A $\mathrm{Mn_{Ga}}$-$\mathrm{Vac_{N}}$ pair in wurtzite gallium(III) nitride (P6$_{3}$mc, No. 186) (charge +2, spin 3/2, about Cs symmetry, nucleus: Mn with 3 N at 1.90 to 1.91 Å, part of the defect and with the most spin) was studied in PBEsol on HSE06 geometries (remark: not checked against measurements; may be spin-contaminated), where its quadrupole coupling eQVzz/h of ⁵⁵Mn equals -79.5 MHz.